Calculated properties

Mn₃O₄ [I4₁/amd] / B3LYP / orientation-averaged shear modulus G 54.2 GPa / isotropic Young's modulus 143 GPa / isotropic Poisson's ratio 0.316 / second-order elastic constant C11 280 GPa / second-order elastic constant C12 78.6 GPa / second-order elastic constant C13 90.2 GPa